- MoNi2 (space group Immm), on the lattice of MoPt2: r²SCAN average distance from each atom to its closest neighbor 2.746 Å, mean distance d_avg of the 12 nearest atoms from the Ni site 2.776 Å
- orthorhombic VZr2HfN4 (space group Pmmm), in the unit cell of HfZr2NbN4: r²SCAN average distance from each atom to its closest neighbor 2.243 Å, mean distance d_avg of the 6 nearest atoms from the V site 2.277 Å
- PtNi3 (space group R-3m), +4.5% shear strain between [1-100] and [0001]: r²SCAN average distance from each atom to its closest neighbor 2.448 Å, minimum distance from Ni to its nearest neighbors 2.401 Å, longest Ni–X distance (X = first-shell neighbor) 2.674 Å
- tetragonal CuAuPt2 (space group P4/mmm), in the unit cell of Ni2AuCu: r²SCAN average distance from each atom to its closest neighbor 2.604 Å, mean distance d_avg of the 12 nearest atoms from the Pt site 2.605 Å
- hexagonal LuSH (space group P-6m2), in the unit cell of YSH: r²SCAN average distance from each atom to its closest neighbor 2.395 Å, mean distance d_avg of the 3 nearest atoms from the Lu site 2.162 Å
- Ba2FeAg (space group R3m), on the lattice of Ba2FeLi: PBEsol average distance from each atom to its closest neighbor 2.981 Å, mean distance d_avg of the 3 nearest atoms from the Ag site 2.606 Å
- chalcopyrite zinc tin arsenide, -2.4% axial strain along [001] at fixed cross-section: HSE06 average distance from each atom to its closest neighbor 2.497 Å, minimum distance from As to its nearest neighbors 2.463 Å, longest As–X distance (X = first-shell neighbor) 2.599 Å
- β-GaS (space group P63/mmc), +1.2% shear strain between [1-100] and [0001]: HSE06+D3 average distance from each atom to its closest neighbor 2.327 Å, minimum distance from Ga to its nearest neighbors 2.327 Å, longest Ga–X distance (X = first-shell neighbor) 2.455 Å